When the (110) surface of Fe2CoPd3 (space group P4/mmm) (11.2 Å film) is calculated with PBEsol, the surface energy is 2.2 J/m2. When the (010) face of anticotunnite Li₂O (7.7 Å film) is calculated with PBEsol+D3 (remark: doubtful: it includes the strain energy of another functional's geometry), the surface energy is 1.4 J/m2.